{"compound": "Sr2ZnBiAs", "space_group": "Cmc21", "method": "r2SCAN+rVV10", "root-mean-square displacement of bismuth atoms along a at 298 K [angstrom]": 0.097, "square root of the b-axis mean-square displacement of Bi at 298 K [angstrom]": 0.105, "298 K rms displacement ⟨u_c²⟩^(1/2) of bismuth atoms [angstrom]": 0.110, "root-mean-square displacement of arsenic atoms along a at 298 K [angstrom]": 0.090, "square root of the b-axis mean-square displacement of As at 298 K [angstrom]": 0.109, "298 K rms displacement ⟨u_c²⟩^(1/2) of arsenic atoms [angstrom]": 0.101}
{"compound": "BaZnS2", "space_group": "Pnma, no. 62", "system": "holes", "method": "HSE06 with spin–orbit coupling", "S at carrier concentration 1e+18 cm⁻³ and T = 900 K [uV/K]": 670, "S at carrier concentration 1e+19 cm⁻³ and T = 900 K [uV/K]": 472, "S at carrier concentration 1e+20 cm⁻³ and T = 900 K [uV/K]": 278, "S at carrier concentration 1e+21 cm⁻³ and T = 900 K [uV/K]": 110}